{"formula": "V2Ga", "sg": "I4/mmm", "xc": "LDA", "electronic density of states near the Fermi level (within about 0.2 eV) [states/eV per atom]": 0.881, "Fermi-surface average of v_F [10⁵ m/s]": 2.723}
{"formula": "Y2CuAgSn", "sg": "Amm2", "xc": "r2SCAN+SOC", "electronic density of states near the Fermi level (within about 0.2 eV) [states/eV per atom]": 0.677}
{"formula": "AlGaHf", "sg": "Pmma", "xc": "PBEsol", "electronic density of states near the Fermi level (within about 0.2 eV) [states/eV per atom]": 0.451}
{"formula": "Cd₂TaTi", "sg": "P4/mmm", "xc": "SCAN+rVV10", "electronic density of states near the Fermi level (within about 0.2 eV) [states/eV per atom]": 0.639, "Fermi-surface average of v_F [10⁵ m/s]": 4.772, "electron spin polarization in an energy window around E_F [%]": -0.45, "largest atomic spin magnetic moment [μ_B]": 0.964}
{"formula": "Zn₂Nb", "sg": "I4/mmm", "xc": "TM", "remark": "doubtful: the cell isn't fully relaxed", "electronic density of states near the Fermi level (within about 0.2 eV) [states/eV per atom]": 0.296, "Fermi-surface average of v_F [10⁵ m/s]": 6.781}
{"formula": "Ir₃MoTi₄", "sg": "I4/mmm", "xc": "BLYP", "electronic density of states near the Fermi level (within about 0.2 eV) [states/eV per atom]": 0.604}
{"formula": "NiPt₂Fe", "sg": "P4/mmm", "case": "-0.75% axial strain in the [001] direction", "xc": "rev-vdW-DF2", "electronic density of states near the Fermi level (within about 0.2 eV) [states/eV per atom]": 0.954, "Fermi-surface average of v_F [10⁵ m/s]": 3.042, "electron spin polarization in an energy window around E_F [%]": -56.67, "largest atomic spin magnetic moment [μ_B]": 3.088, "strain energy [meV atom⁻¹]": 0.422, "uniaxial stress (+ tensile, − compressive) [GPa]": -1.270}
{"formula": "Pt3Sb", "sg": "P63/mmc", "case": "on the lattice of Rh3Sb", "xc": "PBEsol", "electronic density of states near the Fermi level (within about 0.2 eV) [states/eV per atom]": 0.612}
{"formula": "In₂Ni₄Ir₂BC", "sg": "I4/mmm", "xc": "r2SCAN+rVV10", "electronic density of states near the Fermi level (within about 0.2 eV) [states/eV per atom]": 0.518}
{"formula": "Al₄Ag", "sg": "R3̄m", "case": "with the lattice vectors of CoAl₄", "xc": "r2SCAN+rVV10", "electronic density of states near the Fermi level (within about 0.2 eV) [states/eV per atom]": 0.293}
{"formula": "CrS", "sg": "P6₃/mmc", "case": "with the lattice vectors of CrSe", "xc": "r2SCAN+SOC", "electronic density of states near the Fermi level (within about 0.2 eV) [states/eV per atom]": 0.434, "largest atomic spin magnetic moment [μ_B]": 3.902, "largest orbital moment magnitude on any atom [μ_B]": 0.021, "observed": "unstrained CrS (C2/c): ordered moment = 3.4 μB (for Cr, 77 K)"}
{"formula": "BiLu₂Te", "sg": "R3̄m", "xc": "r2SCAN", "electronic density of states near the Fermi level (within about 0.2 eV) [states/eV per atom]": 0.392, "Fermi-surface average of v_F [10⁵ m/s]": 6.697}
{"formula": "In₂Y₂S", "sg": "R3̄m", "case": "+2% equibiaxial strain in (0001), other strain components zero", "xc": "HSE12s+SOC", "electronic density of states near the Fermi level (within about 0.2 eV) [states/eV per atom]": 0.514, "strain energy [meV atom⁻¹]": 7.441, "half-trace of the in-plane stress tensor (compression negative) [GPa]": 2.152}
{"formula": "V2NbSb", "sg": "Ama2", "case": "on the lattice of Ti2NbSb", "xc": "LAK", "electronic density of states near the Fermi level (within about 0.2 eV) [states/eV per atom]": 0.519}
{"formula": "NiPSe₃", "sg": "C2/m", "case": "+3.6% equibiaxial strain in (001), other strain components zero", "xc": "rVV10", "remark": "not the ground state", "electronic density of states near the Fermi level (within about 0.2 eV) [states/eV per atom]": 0.442, "electron spin polarization in an energy window around E_F [%]": 18.46, "largest atomic spin magnetic moment [μ_B]": 1.115, "strain energy [meV atom⁻¹]": 23.35, "half-trace of the in-plane stress tensor (compression negative) [GPa]": 4.429}
{"formula": "VSi", "sg": "P2₁3", "xc": "MS1", "electronic density of states near the Fermi level (within about 0.2 eV) [states/eV per atom]": 0.443}
{"formula": "CuIrHf", "sg": "Cmcm", "case": "biaxial ε_∥ = +1.6%, (010) plane", "xc": "WC", "electronic density of states near the Fermi level (within about 0.2 eV) [states/eV per atom]": 0.586}
{"formula": "D022 Ni₃V", "xc": "r2SCAN+rVV10", "electronic density of states near the Fermi level (within about 0.2 eV) [states/eV per atom]": 0.615, "Fermi-surface average of v_F [10⁵ m/s]": 2.916}
{"formula": "TiV₄C₄", "sg": "I4/m", "xc": "SG4", "electronic density of states near the Fermi level (within about 0.2 eV) [states/eV per atom]": 0.573}
{"formula": "Gd₅AsSb₄", "sg": "I4/mmm", "case": "with the lattice vectors of Y₅AsSb₄", "xc": "PBEsol+U", "electronic density of states near the Fermi level (within about 0.2 eV) [states/eV per atom]": 0.153, "electron spin polarization in an energy window around E_F [%]": 9.81, "largest atomic spin magnetic moment [μ_B]": 7.067}
{"formula": "L12 TiAl3", "sg": "Pm-3m", "xc": "r2SCAN-L", "electronic density of states near the Fermi level (within about 0.2 eV) [states/eV per atom]": 0.578, "Fermi-surface average of v_F [10⁵ m/s]": 5.162}
{"formula": "ZrIrCoAl", "sg": "F-43m", "case": "+2.4% biaxial strain in the (001) plane", "xc": "SCAN", "electronic density of states near the Fermi level (within about 0.2 eV) [states/eV per atom]": 0.248, "Fermi-surface average of v_F [10⁵ m/s]": 5.113, "electron spin polarization in an energy window around E_F [%]": 99.41, "largest atomic spin magnetic moment [μ_B]": 1.411}
{"formula": "Sb₄AlNAs₄", "sg": "I4̄", "xc": "SG4", "electronic density of states near the Fermi level (within about 0.2 eV) [states/eV per atom]": 0.254}
{"formula": "AlGaNAs", "sg": "P3m1", "case": "pressurized to 3 GPa", "xc": "r2SCAN", "electronic density of states near the Fermi level (within about 0.2 eV) [states/eV per atom]": 0.110, "directionally averaged bare plasma frequency [eV]": 2.300, "free-carrier plasma energy in the ab plane [eV]": 2.495, "Drude plasma energy ħω_p along the c axis [eV]": 1.850, "orientation-averaged ρλ product [10⁻¹⁶ Ω m²]": 50.97, "product of resistivity and electron mean free path in the ab plane [10⁻¹⁶ Ω m²]": 40.74}
{"formula": "Ag₅Ni", "sg": "Cmmm", "case": "+1.5% equibiaxial strain in (001), other strain components zero", "xc": "PBEsol", "electronic density of states near the Fermi level (within about 0.2 eV) [states/eV per atom]": 0.395, "strain energy [meV atom⁻¹]": 5.634, "half-trace of the in-plane stress tensor (compression negative) [GPa]": 3.690}
{"formula": "HfNbCN", "sg": "R3m", "xc": "PBEsol", "electronic density of states near the Fermi level (within about 0.2 eV) [states/eV per atom]": 0.326, "Fermi-surface average of v_F [10⁵ m/s]": 6.837, "directionally averaged bare plasma frequency [eV]": 6.441, "free-carrier plasma energy in the ab plane [eV]": 7.011, "Drude plasma energy ħω_p along the c axis [eV]": 5.111, "orientation-averaged ρλ product [10⁻¹⁶ Ω m²]": 9.057}
{"formula": "Ag₄Au₃", "sg": "Immm", "case": "+2.4% axial strain in the [010] direction", "xc": "HSEsol", "electronic density of states near the Fermi level (within about 0.2 eV) [states/eV per atom]": 0.205, "strain energy [meV atom⁻¹]": 1.868, "uniaxial stress (+ tensile, − compressive) [GPa]": 1.505}
{"formula": "AlSc2In", "sg": "P4/mmm", "xc": "HSE06", "electronic density of states near the Fermi level (within about 0.2 eV) [states/eV per atom]": 0.542}
{"formula": "MgZr3N", "sg": "Pm-3m", "xc": "r2SCAN+SOC", "electronic density of states near the Fermi level (within about 0.2 eV) [states/eV per atom]": 0.451}
{"formula": "LaAuAs", "sg": "P63/mmc", "xc": "LDA", "electronic density of states near the Fermi level (within about 0.2 eV) [states/eV per atom]": 0.871}
{"formula": "L21 AlPd₂Zr", "case": "biaxial ε_∥ = +2%, (001) plane", "xc": "v2-sregTM", "electronic density of states near the Fermi level (within about 0.2 eV) [states/eV per atom]": 0.686, "Fermi-surface average of v_F [10⁵ m/s]": 3.768}
{"formula": "TiHf₃CN₃", "sg": "P4mm", "xc": "PBEsol", "electronic density of states near the Fermi level (within about 0.2 eV) [states/eV per atom]": 0.316, "Hill-averaged shear modulus G_H [GPa]": 182.1, "polycrystalline Young's modulus (Hill) [GPa]": 445.6, "C11 [GPa]": 503.7, "C12 [GPa]": 198.3, "C13 [GPa]": 108.6}